Calculated properties

We ran r2SCAN+rVV10 with HSE06 band edges on CuGaSe2 (110) deposited on BiAlO3 (11-20) and found that its hole barrier from CuGaSe2 into BiAlO3 is 2.39 eV and its electron barrier from BiAlO3 into CuGaSe2 is 0.0781 eV.
When CaO2 (001) deposited on Ag2GeO3 (001) is calculated with r2SCAN+rVV10 with HSE06 band edges, the hole barrier from CaO2 into Ag2GeO3 is -0.725 eV and the electron barrier from Ag2GeO3 into CaO2 is 3.15 eV.
When BaF2 (111) deposited on Li3P (0001), fit 2 is calculated with r2SCAN+rVV10 with HSE06 band edges, the hole barrier from BaF2 into Li3P is -5.86 eV and the electron barrier from Li3P into BaF2 is 1.69 eV.
We ran r2SCAN+rVV10 with HSE06 band edges on InP (110) deposited on Ca2PI (10-14) and found that its hole barrier from InP into Ca2PI is 0.364 eV and its electron barrier from Ca2PI into InP is -0.579 eV.
We ran r2SCAN+rVV10 with HSE06 band edges on CuScS2 (11-20) deposited on Bi2OS2 (001) and found that its hole barrier from CuScS2 into Bi2OS2 is 0.254 eV and its electron barrier from Bi2OS2 into CuScS2 is 1.16 eV.
We ran r2SCAN+rVV10 with HSE06 band edges on TeO2 (110) deposited on SrWO4 (112) and found that its hole barrier from TeO2 into SrWO4 is 1.42 eV and its electron barrier from SrWO4 into TeO2 is -0.405 eV.
When I-42d ZnSnAs2(101) on P42/mnm MgF2(110) is calculated with r2SCAN+rVV10 with HSE06 band edges, the hole barrier from ZnSnAs2 into MgF2 is 6.27 eV and the electron barrier from MgF2 into ZnSnAs2 is -2.72 eV.
When monoclinic HfZrO4 (10-2) [ferroelectric hafnia (210)] deposited on MgGeN2 (010) is calculated with r2SCAN+rVV10 with HSE06 band edges, the hole barrier from HfZrO4 into MgGeN2 is -1.86 eV and the electron barrier from MgGeN2 into HfZrO4 is -0.304 eV.
We ran r2SCAN+rVV10 with HSE06 band edges on Ba2NF (10-14) deposited on InGaAs2 (100) [zincblende (110)] and found that its hole barrier from Ba2NF into InGaAs2 is -0.534 eV and its electron barrier from InGaAs2 into Ba2NF is 0.746 eV.
When Sc2Si2O7 (110) deposited on In2Si2O7 (110) is calculated with r2SCAN+rVV10 with HSE06 band edges, the hole barrier from Sc2Si2O7 into In2Si2O7 is 0.183 eV and the electron barrier from In2Si2O7 into Sc2Si2O7 is 1.79 eV.
We ran r2SCAN+rVV10 with HSE06 band edges on P63/mmc BN(0001) on Cmcm Gd3NbO7(111) (remark: 4f levels left out) and found that its hole barrier from BN into Gd3NbO7 is 0.0368 eV and its electron barrier from Gd3NbO7 into BN is 1.29 eV.
We ran r2SCAN+rVV10 with HSE06 band edges on MoO3 (100) deposited on tetragonal BaTiO3 (210), fit 2 and found that its hole barrier from MoO3 into BaTiO3 is -2.30 eV and its electron barrier from BaTiO3 into MoO3 is -2.38 eV.
When Nb2O5 (111) deposited on TeO3 (01-12) is calculated with r2SCAN+rVV10 with HSE06 band edges, the hole barrier from Nb2O5 into TeO3 is 0.889 eV and the electron barrier from TeO3 into Nb2O5 is 1.85 eV.
When Fm-3m MgO(100) on F-43m InP(100) is calculated with r2SCAN+rVV10 with HSE06 band edges, the hole barrier from MgO into InP is -2.34 eV and the electron barrier from InP into MgO is 2.97 eV.
We ran r2SCAN+rVV10 with HSE06 band edges on B6As (01-12) deposited on LiO (0001) and found that its hole barrier from B6As into LiO is 0.00943 eV and its electron barrier from LiO into B6As is -0.961 eV.
When Pna21 ZnGeN2(010) on P63mc AlN(11-20) is calculated with r2SCAN+rVV10 with HSE06 band edges, the hole barrier from ZnGeN2 into AlN is 0.796 eV and the electron barrier from AlN into ZnGeN2 is -1.58 eV.